First-principles data

Task: estimate the GGA-PBE result for ZnCd2Te3(11-20) (P3m1) (6.9 Å thick film).
Answer: conduction band minimum below the vacuum level 3.76 eV

Task: estimate the GGA-PBEsol result for an atomically thin sheet of Sc2Sb2Se2STe3 (remark: doubtful).
Answer: E_vac − E_VBM 5.42 eV

Task: estimate the PBEsol+D3(BJ) result for CuPt-type AlInP2(11-20) (4.0 Å thick film).
Answer: surface energy σ 0.92 J/m2

Task: estimate the r²SCAN result for AlB2-type lutetium diboride(11-20) (P6/mmm) (6.4 Å thick film).
Answer: surface energy σ 2.64 J/m2

Task: estimate the DFT-LDA result for the (11-20) surface of W2Ag (P-3m1) (9.3 Å film) (remark: doubtful: it includes the strain energy of another functional's geometry).
Answer: surface energy σ 2.85 J/m2

Task: estimate the PET-MAD-S 1.6 (machine-learned potential) result for HgMgS2(11-20) (R3m) (4.1 Å thick film).
Answer: surface energy σ 0.30 J/m2

Q: What does RPBE give for a (0001) surface slab of Ga3Pt2 (approximately 10 Å thick, with Ge on the outermost Ga sites)?
A: The electron work function is 4.33 eV.

Task: estimate the GGA-PBEsol result for Cr replacing Ni (CrNi) in hexagonal perovskite rubidium nickel chloride (1 out of 6).
Answer: computed occupied-unoccupied gap 0.000 eV

Q: What does PBE+D3(BJ) give for Se5S (C2)?
A: The density is 4.880 g/cm^3, the average distance from each atom to its closest neighbor is 2.354 Å, the unit cell dimension a is 12.16 Å, the b is 4.150 Å, the cell parameter along the c axis is 6.983 Å and the ∠(a, c) of the conventional cell is 124.5 °.

Q: What does GGA-PBEsol give for Ga2InAs3(010) (Cmc21) (7.1 Å thick film)?
A: The conduction band minimum below the vacuum level is 3.93 eV.

Q: What does GGA-PBE give for a neutral Cr-on-Si antisite defect (CrSi) in chromium disilicide (I4/mmm) (supercell of 27 atoms)?
A: The DOS within ~0.4 eV of EF is 0.324 states/eV per atom, the spin polarization around the Fermi energy is 43.24 %, the net magnetic moment of the simulation cell (spin only) is 2.087 Bohr magnetons and the maximum spin magnetic moment on a single atom is 2.058 Bohr magnetons.

Q: What does GGA-PBE give for the (11-20) surface of PtSTe (P3m1) (5.8 Å film)?
A: The average distance from each atom to its closest neighbor is 2.455 Å, the separation of the film's two opposite outermost atomic planes is 3.673 Å and the smallest interatomic separation is 2.328 Å.

Task: estimate the GGA-PBEsol result for Cl substituting for F in α-CsHF2 (I4/mcm) (1 in 16).
Answer: computed maximum gap around the Fermi energy 5.688 eV and computed occupied-unoccupied gap 5.688 eV

Task: estimate the r²SCAN result for FeSi-type chromium monosilicide(001) (9.1 Å thick film) (remark: doubtful).
Answer: electron work function 4.40 eV
When CrSi (P213) is measured, the work function is 3.47 eV (298 K).

Task: estimate the DFT-LDA result for a neutral Ga vacancy (next to 2 S and 2 Te) in Ga2Te2S (Cc) (40-atom cell) (remark: doubtful: the moment doesn't fit the electron count, so bands are partly filled on this k-mesh).
Answer: net magnetic moment of the simulation cell (spin only) 0.600 Bohr magnetons and maximum spin magnetic moment on a single atom 0.202 Bohr magnetons

Q: What does r²SCAN give for an atomically thin sheet of V2Cl2FBr3 (remark: doubtful: the cell and its end members may not have kept one structure)?
A: The mixing energy relative to isostructural V2Cl3Br3 and V2F3Br3 sheets is -40.88 meV/atom.

Task: estimate the HSEsol result for AlB2P3(11-20) (P3m1) (3.4 Å thick film).
Answer: computed bandgap 2.26 eV

Q: What does r2SCAN+rVV10 give for an atomically thin sheet of W3NbTe6S2 (remark: doubtful: it includes the strain energy of another functional's geometry)?
A: The mixing energy relative to isostructural W2Te3S and Nb2Te3S sheets is 17.24 meV/atom.

Q: What does SevenNet-l3i5 (machine-learned potential) give for WGeSi(110) (I4mm) (11.6 Å thick film)?
A: The surface energy σ is 1.59 J/m2.

Task: estimate the r²SCAN result for cubic niobium monocarbide(001) (11.2 Å thick film).
Answer: surface energy σ 1.55 J/m2
Measurements on NbC (Fm-3m) find a mean surface energy of 2.35 J/m².

Task: estimate the MACE-MPA-0 (machine-learned potential) result for Sb replacing P (SbP) (site 3 of 5) in Al2GaIn2P5 (Cm) (1 out of 15).
Answer: substitutional energy 0.63 eV

Q: What does GGA-PBE give for a neutral K vacancy in K2TaNbO6 (Fm-3m) (40-atom cell, from the pure elements) (remark: doubtful: it includes the strain energy of another functional's geometry)?
A: The defect formation energy is 4.27 eV.

Task: estimate the SevenNet-l3i5+D3(BJ) (machine-learned potential) result for neutral interstitial Li (Li_i) in Ti3ZrO8 (P1) (24-atom cell, chemical potentials of the pure elements).
Answer: defect formation energy -0.62 eV

Task: estimate the PBE+D3(BJ) result for an atomically thin sheet of TiHfSe2Te2 (P2/m) (thickness 1 layer).
Answer: DOS within ~0.2 eV of EF 0.287 states/eV per atom